Relaxed structures from a DFT study of these cases:
- C on Ga's site with added H near the interface of SiO2 on the polar faces of GaN
- C on Ga's site near the interface of SiO2 on the polar faces of GaN

They can include metastable forms and reference structures, such as a clean host or a free molecule. Learned potentials proposed many of the starting structures, and made any amorphous part.

A periodic cell (CGa78H6N75O73Si33, charge -1), relaxed in r2SCAN:
266
Lattice="11.4786 0 0 -0.4415 11.4701 0 0.483 -0.349 25.1699" pbc="T T T"
N 2.27 8.866 0.408
N 8.437 7.219 0.495
N 4.573 11.133 0.582
N 9.349 4.202 0.692
N 6.226 4.897 0.723
N 3.19 5.75 0.692
N 0.084 6.498 0.7
N 5.389 8.026 0.66
N 1.857 0.481 0.83
N 0.978 3.49 0.84
N 10.678 9.581 0.81
N 7.699 10.374 0.816
N 10.286 1.208 0.897
N 7.169 1.948 0.886
N 4.082 2.75 0.951
Ga 1.847 7.077 1.246
Ga 4.042 9.365 1.183
Ga 3.691 0.907 1.326
Ga 7.984 5.454 1.267
Ga 4.967 6.213 1.342
Ga 10.223 7.754 1.25
Ga 7.178 8.568 1.298
Ga 0.996 10.109 1.3
Ga 6.738 0.133 1.37
Ga 8.948 2.452 1.435
Ga 2.731 4.018 1.431
Ga 11.089 4.759 1.36
Ga 0.534 1.725 1.496
Ga 5.851 3.209 1.52
Ga 9.425 10.908 1.488
N 1.856 7.058 3.225
N 10.208 7.793 3.235
N 7.163 8.559 3.239
N 4.048 9.342 3.17
N 6.725 0.146 3.324
N 3.641 0.92 3.303
N 11.106 4.742 3.315
N 8.017 5.519 3.255
N 4.946 6.266 3.272
N 0.977 10.093 3.256
N 0.545 1.701 3.412
N 8.917 2.461 3.384
N 5.832 3.22 3.431
N 2.729 4 3.36
N 9.379 10.866 3.407
Ga 5.38 8.066 3.844
Ga 1.877 0.398 3.949
Ga 3.185 5.793 3.942
Ga 0.075 6.543 3.902
Ga 8.46 7.287 3.943
Ga 2.304 8.831 3.891
Ga 10.701 9.557 3.942
Ga 4.509 11.107 3.919
Ga 10.25 1.188 4.027
Ga 7.153 1.929 4.009
Ga 4.048 2.704 4
Ga 0.965 3.496 4.001
Ga 9.333 4.264 3.971
Ga 6.27 5.029 3.99
Ga 7.596 10.329 3.964
N 5.385 8.069 5.771
N 2.299 8.835 5.839
N 1.858 0.396 5.895
N 7.13 1.955 5.941
N 4.042 2.717 5.947
N 0.966 3.482 5.931
N 9.32 4.271 5.919
N 6.244 5.053 5.941
N 3.202 5.789 5.887
N 0.067 6.541 5.869
N 8.435 7.309 5.909
N 10.7 9.567 5.888
N 7.585 10.328 5.916
N 4.512 11.119 5.869
N 10.243 1.174 5.969
Ga 4.087 9.314 6.444
Ga 6.72 0.156 6.547
Ga 3.62 0.906 6.533
Ga 8.9 2.472 6.549
Ga 11.105 4.746 6.535
Ga 1.857 7.046 6.483
Ga 0.977 10.089 6.544
Ga 0.558 1.684 6.565
Ga 5.815 3.264 6.575
Ga 2.725 4.024 6.571
Ga 7.999 5.54 6.615
Ga 4.944 6.369 6.586
Ga 10.202 7.808 6.551
Ga 7.072 8.559 6.577
Ga 9.362 10.821 6.551
N 1.866 7.03 8.397
N 4.249 9.175 8.369
N 6.745 0.178 8.484
N 3.638 0.872 8.475
N 0.579 1.661 8.515
N 8.893 2.465 8.47
N 5.802 3.336 8.522
N 2.731 4.058 8.512
N 11.103 4.714 8.469
N 10.135 7.805 8.505
N 1.009 10.069 8.506
N 9.356 10.767 8.493
N 7.972 5.539 8.575
N 4.982 6.68 8.577
N 6.776 8.525 8.567
Ga 10.221 1.148 9.023
Ga 0.091 6.527 9.001
C 5.255 8.205 9.018
Ga 7.124 1.989 9.14
Ga 4.035 2.727 9.072
Ga 9.33 4.239 9.144
Ga 2.357 8.764 9.067
Ga 4.558 11.075 9.068
Ga 1.892 0.374 9.2
Ga 0.962 3.468 9.19
Ga 3.226 5.864 9.224
Ga 10.72 9.53 9.209
Ga 7.559 10.3 9.189
Ga 6.194 5.138 9.313
Ga 8.33 7.324 9.259
N 10.229 1.125 10.896
N 0.244 6.487 10.858
N 3.991 2.671 10.952
N 2.512 8.722 10.961
N 4.593 10.993 11.003
N 7.132 1.908 11.076
N 9.358 4.186 11.069
N 3.291 5.716 11.139
Ga 4.464 8.963 11.092
N 7.743 10.279 11.11
N 1.944 0.34 11.236
N 0.903 3.385 11.197
N 8.515 7.25 11.212
N 10.849 9.455 11.23
N 6.213 4.925 11.302
Ga 3.799 0.895 11.632
Ga 11.117 4.811 11.607
Ga 10.371 7.574 11.65
Ga 6.796 0.073 11.667
Ga 0.443 1.508 11.69
Ga 8.926 2.384 11.659
Ga 5.725 3.071 11.738
Ga 1.957 6.987 11.746
Ga 9.541 10.835 11.704
Ga 2.734 3.945 11.8
Ga 8.022 5.425 11.799
Ga 1.24 9.935 11.837
Ga 7.298 8.566 12.094
Ga 4.961 6.218 12.21
N 5.543 7.989 12.178
O 10.68 6 13.072
O 10.942 0.297 13.203
O 4.938 2.036 13.211
H 2.673 3.888 13.327
H 1.709 6.964 13.252
O 6.774 -0.11 13.435
O 9.057 2.11 13.443
O 8.23 5.288 13.59
O 1.549 9.695 13.603
O 7.859 9.149 13.748
O 4.711 5.937 14.014
Si 9.875 1.004 14.279
Si 9.653 5.571 14.269
Si 7.202 10.459 14.442
Si 5.014 2.417 14.806
O 8.938 -0.132 14.94
O 6.173 3.565 14.905
O 3.244 8.012 14.914
Si 2.447 9.42 14.9
O 3.57 10.596 14.983
O 10.193 4.29 15.072
Si 3.911 6.579 15.245
O 3.585 2.983 15.321
O 9.646 6.84 15.283
O 10.688 1.714 15.477
O 2.696 5.53 15.58
O 5.423 1.174 15.748
O 6.153 10.238 15.683
O 1.036 3.476 15.796
Si 10.946 3.216 16.007
Si 2.539 3.992 16.028
Si 4.775 11.047 15.966
O 7.401 5.818 16.058
Si 6.832 4.281 16.192
O 1.532 9.482 16.237
Si 8.55 6.92 16.454
O 4.791 6.764 16.646
O 8.189 8.486 16.701
O 7.963 3.283 16.769
O 10.506 9.841 16.873
O 5.67 4.405 17.325
Si 0.522 9.551 17.465
Si 9.028 9.619 17.51
O 4.298 10.776 17.496
O 10.402 3.31 17.551
O 2.748 3.941 17.615
O 8.117 10.939 17.733
Si 5.31 5.881 17.916
O 9.155 6.427 17.878
Si 8.869 3.172 18.111
O 0.547 8.146 18.303
O 0.965 10.763 18.476
O 6.646 6.38 18.741
O 8.607 1.787 18.89
Si 4.899 -0.184 19.02
Si 8.027 0.287 19.04
Si 2.788 4.802 18.962
O 4.122 5.728 19
O 9.378 9.142 19.028
O 1.499 5.769 19.143
Si 8.188 5.941 19.088
O 6.436 0.27 19.199
O 8.42 4.335 19.162
O 4.008 1.157 19.266
Si 1.035 7.26 19.569
Si 1.21 -0.18 20.003
O 4.026 10.047 20.009
O 2.858 3.642 20.066
O 2.321 7.992 20.222
O 1.663 1.351 20.265
Si 3.129 2.072 20.29
Si 9.458 10.071 20.357
O 8.158 11.025 20.382
O 10.7 11.1 20.399
O 8.653 6.62 20.473
O 11.292 7.08 20.65
Si 2.875 9.345 20.921
O 1.648 10.393 21.017
Si 9.837 7.346 21.302
O 9.586 8.938 21.489
O 3.967 2.157 21.665
O 5.342 0.019 22.332
O 3.231 8.927 22.46
Si 4.835 1.458 22.806
O 9.696 6.75 22.835
O 5.734 8.955 23.377
O 4.894 4.449 23.5
O 11.056 4.572 23.535
O 2.304 5.063 23.532
O 1.089 7.66 23.489
O 6.049 2.228 23.566
O 9.751 2.229 23.611
O 8.348 4.415 23.607
O 6.979 6.568 23.629
O 1.105 1.21 23.714
O 7.782 -0.242 23.775
O 4.28 6.899 23.768
O 8.328 8.643 23.798
Si 2.257 8.715 23.758
O 1.615 10.216 23.845
Ga 5.599 10.689 23.774
O 9.908 10.665 23.804
O 3.69 1.031 23.946
Ga 0.733 5.907 23.909
Si 8.533 7.057 23.922
Si 9.771 3.77 24.037
Ga 6.59 4.001 23.951
Ga 10.842 0.906 24.095
Si 3.756 5.382 24.066
Si 5.732 7.556 24.06
Si 2.291 0.292 24.242
Si 8.441 10.178 24.218
H 7.623 1.573 25.03
H 1.467 3.088 24.987
H 11.1 9.351 24.964
H 4.644 2.436 25.106

A periodic cell (CGa78H7N75O73Si33, charge +3, net moment 1 μB), relaxed in HSE06:
267
Lattice="11.4786 0 0 -0.4415 11.4701 0 0.483 -0.349 25.1699" pbc="T T T"
N 2.313 8.858 0.415
N 8.491 7.237 0.527
N 4.602 11.141 0.594
N 9.405 4.213 0.724
N 3.251 5.744 0.731
N 0.144 6.486 0.716
N 5.421 8.04 0.683
N 6.3 4.975 0.793
N 10.714 9.579 0.84
N 1.883 0.461 0.856
N 10.312 1.203 0.912
N 7.206 1.968 0.883
N 4.125 2.744 0.918
N 1.026 3.476 0.864
N 7.725 10.383 0.852
Ga 4.068 9.382 1.192
Ga 3.716 0.908 1.324
Ga 8.077 5.478 1.322
Ga 1.895 7.077 1.253
Ga 10.29 7.752 1.258
Ga 7.22 8.581 1.314
Ga 1.034 10.093 1.32
Ga 6.765 0.152 1.369
Ga 8.99 2.456 1.443
Ga 2.775 4.002 1.444
Ga 11.152 4.754 1.378
Ga 4.999 6.252 1.403
Ga 0.561 1.714 1.502
Ga 5.89 3.233 1.477
Ga 9.461 10.909 1.498
N 1.905 7.065 3.249
N 4.087 9.351 3.196
N 6.756 0.155 3.338
N 3.682 0.922 3.314
N 11.16 4.743 3.335
N 8.077 5.524 3.29
N 4.987 6.281 3.325
N 10.262 7.795 3.252
N 7.204 8.564 3.268
N 1.027 10.087 3.285
N 0.586 1.696 3.425
N 8.959 2.463 3.397
N 5.872 3.228 3.405
N 2.777 3.996 3.375
N 9.423 10.866 3.427
Ga 5.418 8.088 3.842
Ga 3.212 5.789 3.938
Ga 0.124 6.542 3.905
Ga 8.52 7.294 3.933
Ga 2.349 8.834 3.91
Ga 10.749 9.562 3.948
Ga 4.546 11.115 3.925
Ga 1.917 0.399 3.956
Ga 10.293 1.191 4.027
Ga 7.192 1.939 3.995
Ga 4.096 2.701 3.993
Ga 1.008 3.488 4.001
Ga 9.393 4.258 3.974
Ga 6.324 5.019 3.967
Ga 7.64 10.35 3.95
N 5.423 8.08 5.803
N 1.903 0.396 5.915
N 7.167 1.954 5.94
N 1.007 3.482 5.936
N 9.371 4.268 5.923
N 6.298 5.04 5.934
N 3.232 5.788 5.904
N 0.116 6.545 5.884
N 8.49 7.306 5.915
N 2.358 8.841 5.895
N 10.752 9.573 5.907
N 7.627 10.343 5.931
N 4.551 11.105 5.916
N 10.286 1.178 5.98
N 4.085 2.708 5.952
Ga 4.126 9.321 6.449
Ga 6.757 0.17 6.548
Ga 8.941 2.473 6.535
Ga 11.152 4.746 6.531
Ga 4.986 6.33 6.458
Ga 1.889 7.052 6.492
Ga 10.261 7.816 6.542
Ga 7.155 8.568 6.463
Ga 9.417 10.833 6.542
Ga 3.653 0.907 6.55
Ga 0.601 1.687 6.565
Ga 5.853 3.251 6.558
Ga 2.76 4.009 6.556
Ga 8.058 5.526 6.588
Ga 1.021 10.101 6.57
N 1.897 7.05 8.417
N 6.768 0.187 8.504
N 3.683 0.854 8.505
N 0.623 1.671 8.524
N 8.919 2.47 8.461
N 5.832 3.338 8.508
N 2.766 4.066 8.499
N 11.142 4.726 8.472
N 8.025 5.526 8.549
N 10.172 7.819 8.498
N 4.421 9.055 8.547
N 1.068 10.071 8.547
N 9.389 10.774 8.495
N 5.089 6.717 8.551
C 5.433 8.075 8.62
N 6.783 8.469 8.559
Ga 10.261 1.173 9.006
Ga 0.109 6.533 9.003
Ga 7.16 2.012 9.133
Ga 4.064 2.735 9.064
Ga 9.379 4.231 9.132
Ga 2.373 8.746 9.138
Ga 4.613 11.108 9.138
Ga 1.926 0.393 9.236
Ga 0.988 3.48 9.191
Ga 3.209 5.858 9.185
Ga 8.417 7.28 9.217
Ga 10.748 9.541 9.214
Ga 7.603 10.367 9.174
Ga 6.282 5.093 9.27
N 10.23 1.191 10.876
N 3.984 2.759 10.937
N 0.219 6.541 10.861
N 2.414 8.805 11.046
N 7.118 1.971 11.072
N 9.35 4.231 11.062
N 3.262 5.793 11.084
N 7.726 10.357 11.093
N 4.544 11.133 11.084
N 0.895 3.445 11.206
N 8.472 7.301 11.165
N 10.79 9.492 11.236
N 1.935 0.412 11.277
N 6.199 4.992 11.252
Ga 11.099 4.863 11.617
Ga 4.112 9.369 11.593
Ga 6.804 0.175 11.708
Ga 3.752 1.054 11.744
Ga 0.429 1.577 11.703
Ga 8.926 2.433 11.654
Ga 5.71 3.123 11.728
Ga 10.338 7.603 11.682
Ga 9.541 10.921 11.673
Ga 2.714 4.006 11.776
Ga 8.015 5.465 11.785
Ga 1.899 7.014 11.768
Ga 1.098 10.038 11.893
Ga 7.343 8.662 11.993
Ga 4.882 6.191 12.105
N 5.435 8.122 12.073
O 10.592 6.091 13.041
H 5.406 8.168 13.101
O 10.943 0.341 13.165
O 4.875 2.035 13.189
H 2.773 4.016 13.303
H 1.709 6.916 13.28
O 8.945 2.015 13.404
O 6.215 11.239 13.42
O 8.173 5.343 13.561
O 1.557 9.701 13.593
O 7.621 9.011 13.75
O 4.782 6.164 13.922
Si 9.831 0.975 14.253
Si 9.593 5.6 14.261
Si 7.127 10.395 14.446
Si 4.942 2.413 14.812
O 8.488 11.223 14.804
O 6.07 3.588 14.884
O 10.157 4.26 14.93
O 3.225 8.033 14.872
Si 2.402 9.429 14.929
O 3.546 10.586 14.959
Si 3.904 6.602 15.21
O 3.495 2.934 15.298
O 9.609 6.817 15.315
O 10.609 1.711 15.442
O 2.731 5.492 15.406
O 5.385 1.165 15.717
O 0.972 3.498 15.707
O 6.106 10.234 15.701
Si 10.886 3.227 15.942
Si 2.474 4 15.97
O 7.362 5.793 16.046
Si 4.727 11.048 15.974
Si 6.767 4.27 16.188
O 1.478 9.467 16.231
Si 8.495 6.899 16.477
O 4.754 6.749 16.611
O 7.892 3.255 16.726
O 8.123 8.463 16.691
O 10.444 9.776 16.832
O 5.607 4.402 17.312
O 10.332 3.355 17.468
Si 0.446 9.491 17.452
Si 8.976 9.588 17.5
O 4.228 10.765 17.48
O 2.644 4.045 17.55
O 8.08 10.919 17.692
Si 5.266 5.88 17.907
O 9.098 6.421 17.897
Si 8.816 3.165 18.063
O 0.504 8.075 18.248
O 0.867 10.682 18.477
O 6.597 6.366 18.733
O 8.592 1.77 18.823
Si 2.736 4.83 18.941
Si 4.861 -0.187 18.998
Si 7.987 0.286 18.987
O 4.065 5.756 18.973
O 9.336 9.133 19.017
O 6.393 0.286 19.133
O 8.352 4.306 19.123
Si 8.132 5.911 19.095
O 3.949 1.14 19.23
O 1.457 5.773 19.218
Si 0.977 7.272 19.57
Si 1.126 -0.198 19.972
O 2.856 3.622 19.987
O 4.015 10.061 20.015
O 1.507 1.37 20.068
Si 2.98 2.038 20.168
O 2.23 8.061 20.223
Si 9.376 10.056 20.348
O 8.1 11.035 20.338
O 8.603 6.552 20.5
O 10.653 11.03 20.454
O 11.226 7.138 20.639
Si 2.832 9.39 20.908
O 1.665 10.508 21.012
Si 9.77 7.349 21.284
O 9.422 8.918 21.484
O 3.64 1.994 21.645
O 5.449 0.057 22.298
O 3.206 8.976 22.46
Si 4.625 1.354 22.678
O 9.717 6.786 22.844
O 5.856 2.278 23.301
O 5.689 8.949 23.393
O 1.165 7.583 23.494
O 5.002 4.318 23.63
O 8.484 4.508 23.62
O 11.146 4.533 23.557
O 2.396 4.957 23.581
O 9.744 2.234 23.675
O 7.009 6.53 23.686
O 4.379 6.794 23.746
O 7.775 -0.241 23.829
O 1.105 1.19 23.759
Si 2.256 8.702 23.756
O 9.9 10.642 23.837
Ga 5.6 10.69 23.784
O 3.688 0.868 23.934
Ga 0.831 5.848 23.916
O 8.249 8.628 23.859
O 1.529 10.157 23.895
Ga 6.747 4.534 24.021
Si 8.603 7.069 23.958
Ga 10.836 0.889 24.097
Si 9.853 3.773 24.072
Si 3.828 5.311 24.117
Si 5.749 7.569 24.093
Si 2.25 0.226 24.271
Si 8.436 10.172 24.251
H 7.719 1.585 25.03
H 1.511 3.076 25.012
H 11.144 9.358 24.996
H 4.66 2.438 25.073

A periodic cell (CGa78H7N75O73Si33, charge +3, net moment 1 μB), relaxed in HSE06:
267
Lattice="11.4786 0 0 -0.4415 11.4701 0 0.483 -0.349 25.1699" pbc="T T T"
N 2.293 8.86 0.435
N 8.46 7.208 0.508
N 4.59 11.135 0.604
N 9.379 4.192 0.71
N 3.214 5.743 0.718
N 0.112 6.489 0.712
N 5.408 8.019 0.706
N 6.245 4.887 0.753
N 10.701 9.572 0.826
N 1.88 0.472 0.852
N 10.309 1.202 0.908
N 7.193 1.942 0.905
N 1.004 3.479 0.853
N 7.722 10.368 0.859
N 4.104 2.74 0.968
Ga 4.054 9.374 1.147
Ga 8.011 5.438 1.235
Ga 1.869 7.072 1.227
Ga 10.254 7.743 1.226
Ga 3.707 0.902 1.315
Ga 11.119 4.75 1.344
Ga 4.987 6.195 1.333
Ga 7.216 8.561 1.269
Ga 1.017 10.105 1.287
Ga 6.756 0.13 1.351
Ga 8.975 2.442 1.424
Ga 2.752 4.005 1.42
Ga 0.556 1.715 1.486
Ga 5.872 3.194 1.515
Ga 9.459 10.907 1.477
N 1.882 7.053 3.241
N 10.245 7.788 3.24
N 4.064 9.347 3.215
N 6.745 0.141 3.34
N 3.663 0.912 3.325
N 11.139 4.732 3.32
N 8.052 5.502 3.254
N 4.973 6.266 3.321
N 7.194 8.553 3.275
N 1.003 10.086 3.272
N 0.575 1.689 3.421
N 8.944 2.446 3.393
N 5.856 3.205 3.444
N 2.757 3.99 3.37
N 9.413 10.859 3.418
Ga 5.401 8.078 3.679
Ga 1.899 0.39 3.945
Ga 9.372 4.244 3.946
Ga 6.319 5 3.944
Ga 3.187 5.779 3.91
Ga 0.103 6.526 3.88
Ga 8.513 7.256 3.888
Ga 2.307 8.821 3.87
Ga 10.73 9.551 3.929
Ga 7.634 10.349 3.92
Ga 4.536 11.123 3.9
Ga 10.284 1.184 4.011
Ga 7.186 1.92 3.995
Ga 4.07 2.694 3.987
Ga 0.988 3.482 3.984
N 1.889 0.381 5.917
N 7.162 1.927 5.947
N 0.991 3.467 5.929
N 9.359 4.249 5.91
N 6.301 5.008 5.928
N 3.205 5.768 5.893
N 0.109 6.522 5.874
N 8.512 7.26 5.891
N 5.412 8.056 5.881
N 2.295 8.82 5.873
N 10.728 9.558 5.901
N 7.626 10.345 5.921
N 4.541 11.121 5.909
N 10.279 1.167 5.974
N 4.069 2.704 5.957
Ga 7.295 8.573 6.426
Ga 3.986 9.407 6.383
Ga 8.935 2.457 6.53
Ga 11.136 4.727 6.522
Ga 4.952 6.209 6.451
Ga 1.869 7.027 6.493
Ga 10.277 7.793 6.536
Ga 9.42 10.835 6.542
Ga 6.751 0.155 6.561
Ga 3.628 0.917 6.555
Ga 0.588 1.677 6.56
Ga 5.846 3.216 6.554
Ga 2.733 3.986 6.556
Ga 8.056 5.495 6.591
Ga 0.978 10.1 6.574
H 5.417 8.227 6.892
N 1.891 7.038 8.417
N 6.761 0.164 8.513
N 3.676 0.837 8.508
N 0.616 1.656 8.522
N 8.913 2.454 8.459
N 5.826 3.317 8.507
N 2.757 4.051 8.499
N 11.135 4.71 8.467
N 8.021 5.509 8.55
N 10.166 7.804 8.494
N 9.381 10.758 8.497
N 5.08 6.69 8.563
N 6.782 8.448 8.565
N 4.412 9.036 8.557
N 1.059 10.056 8.551
C 5.425 8.052 8.654
Ga 10.256 1.159 9.009
Ga 0.101 6.515 9.003
Ga 7.156 1.994 9.138
Ga 4.057 2.722 9.07
Ga 9.375 4.212 9.134
Ga 1.917 0.382 9.244
Ga 0.978 3.464 9.195
Ga 3.193 5.839 9.195
Ga 8.418 7.258 9.229
Ga 2.359 8.73 9.157
Ga 10.74 9.525 9.224
Ga 7.601 10.354 9.194
Ga 4.605 11.096 9.156
Ga 6.282 5.067 9.28
N 10.226 1.177 10.876
N 3.981 2.749 10.941
N 0.22 6.526 10.858
N 7.116 1.953 11.075
N 9.348 4.214 11.062
N 3.252 5.78 11.091
N 2.403 8.797 11.066
N 7.726 10.34 11.112
N 4.537 11.126 11.102
N 0.891 3.431 11.209
N 8.478 7.284 11.171
N 10.788 9.479 11.246
N 1.931 0.405 11.278
N 6.2 4.97 11.256
Ga 11.096 4.849 11.62
Ga 4.096 9.369 11.623
Ga 6.804 0.162 11.727
Ga 0.423 1.565 11.714
Ga 8.923 2.418 11.658
Ga 5.71 3.107 11.738
Ga 10.341 7.586 11.689
Ga 9.54 10.912 11.683
Ga 3.747 1.049 11.759
Ga 2.71 3.992 11.782
Ga 8.015 5.449 11.791
Ga 1.891 7 11.781
N 5.466 8.067 11.784
Ga 1.091 10.037 11.914
Ga 7.337 8.637 12.011
Ga 4.888 6.189 12.088
O 10.594 6.083 13.035
O 10.958 0.346 13.162
O 4.885 2.037 13.195
H 2.778 4.003 13.309
H 1.693 6.923 13.293
O 8.936 1.991 13.404
O 6.195 11.206 13.43
O 8.18 5.326 13.563
O 1.58 9.756 13.612
O 7.557 8.961 13.768
O 4.8 6.286 13.887
Si 9.833 0.961 14.255
Si 9.599 5.597 14.263
Si 7.11 10.368 14.461
Si 4.957 2.428 14.82
O 8.502 11.181 14.76
O 6.066 3.625 14.871
O 10.174 4.256 14.916
O 3.172 8.053 14.902
Si 2.413 9.48 14.961
O 3.583 10.61 14.976
Si 3.914 6.651 15.204
O 3.501 2.924 15.299
O 9.622 6.828 15.296
O 10.61 1.71 15.437
O 2.788 5.483 15.368
O 5.427 1.191 15.722
O 0.987 3.51 15.701
O 6.125 10.257 15.742
Si 10.9 3.228 15.938
Si 2.494 4.009 15.968
O 7.373 5.833 16.029
Si 4.748 11.08 16.008
Si 6.775 4.309 16.175
O 1.51 9.564 16.272
Si 8.514 6.933 16.466
O 4.766 6.787 16.598
O 7.9 3.292 16.709
O 8.184 8.506 16.684
O 10.494 9.844 16.857
O 5.612 4.439 17.294
O 10.338 3.365 17.457
O 2.659 4.067 17.544
Si 0.489 9.577 17.505
Si 9.026 9.629 17.515
O 4.234 10.824 17.508
O 8.12 10.952 17.698
Si 5.269 5.912 17.898
O 9.112 6.443 17.88
Si 8.817 3.192 18.053
O 0.547 8.152 18.288
O 0.9 10.78 18.524
O 6.607 6.401 18.709
O 8.59 1.803 18.818
Si 2.745 4.84 18.945
Si 4.891 -0.178 19.047
Si 8.022 0.305 19.002
O 4.069 5.78 18.959
O 9.392 9.179 19.03
O 8.356 4.339 19.107
Si 8.139 5.944 19.08
O 6.434 0.266 19.156
O 1.457 5.785 19.191
O 4.009 1.154 19.325
Si 1.001 7.285 19.582
O 2.876 3.642 19.994
O 4.042 10.033 20.01
Si 1.194 -0.159 20.055
O 2.281 8.02 20.239
O 1.642 1.376 20.288
Si 3.111 2.086 20.307
Si 9.437 10.094 20.371
O 8.16 11.073 20.35
O 8.61 6.601 20.469
O 10.704 11.08 20.503
O 11.243 7.139 20.645
Si 2.875 9.358 20.919
O 1.686 10.44 21.041
Si 9.78 7.362 21.283
O 9.47 8.94 21.492
O 3.919 2.197 21.706
O 5.364 0.067 22.318
O 3.242 8.931 22.461
Si 4.822 1.486 22.806
O 9.674 6.758 22.822
O 5.722 8.969 23.445
O 4.933 4.493 23.507
O 1.117 7.648 23.524
O 6.026 2.246 23.599
O 9.756 2.227 23.644
O 11.068 4.577 23.556
O 2.329 5.044 23.57
O 8.369 4.44 23.667
O 6.973 6.564 23.661
Ga 5.614 10.718 23.739
O 7.795 -0.24 23.84
O 1.123 1.201 23.755
O 4.275 6.92 23.821
Si 2.281 8.707 23.752
Ga 6.608 4.003 23.938
Ga 0.76 5.897 23.893
Si 8.534 7.04 23.921
O 8.306 8.629 23.865
O 1.631 10.198 23.888
O 9.919 10.646 23.856
O 3.716 1.004 23.972
Si 9.792 3.768 24.047
Ga 10.854 0.896 24.079
Si 3.778 5.389 24.076
Si 5.739 7.557 24.083
Si 8.451 10.167 24.247
Si 2.311 0.278 24.253
H 7.648 1.568 25.049
H 1.495 3.072 25
H 11.125 9.349 24.981
H 4.681 2.416 25.123
